Calculated properties

Formula & Space group & System & Method & Magnetization M [μB/atom] \\
\hline
GaCo$_{3}$Fe$_{2}$ (10$\bar{1}$0) & P$\bar{3}$m1 & film thickness 10.3 Å & r²SCAN+rVV10 & 1.73 \\